Within DFT-LDA, BaMg₄O₅ (C2/m) is found to have a harmonic mean of the directional hole effective masses of 0.916 m0.
Within r²SCAN, TiCo₄Au (F-43m) (remark: doubtful) is found to have a net magnetic moment μ of 0.99 Bohr magnetons per atom.
MgCN₂ (P6₃/mmc) (1.5 GPa) was studied in HSE, where its calculated lowest direct band-gap energy E_dir equals 5.363 eV.
CsRb₂Ir₃S₆ (Cm) ((001)-plane biaxial strain: +2%) was studied in r²SCAN, where its strain energy per atom equals 9.870 meV per atom and its mean in-plane stress (negative in compression) equals 3.556 GPa.
CuGa₃P₂Se₂ (P-4m2) was studied in LAK (remark: doubtful: it includes the strain energy of another functional's geometry), where its ΔEf equals -0.58 eV atom⁻¹.
Within r²SCAN, RuCo₈ (I4/mmm) is found to have a lowest ω_opt(Γ) (< 0 if imaginary) of 156.1 cm^-1.
MgLu2O4 (Cmce) (on the lattice of MgLa2O4) was studied in mBJ, where its calculated lowest direct band-gap energy E_dir equals 5.030 eV.
BeS (P-3m1) (on the lattice of BeSe) was studied in B1WC, where its calculated band gap Eg equals 4.63 eV. When unstrained BeS (F-43m) is measured, the band gap is 5.5 eV.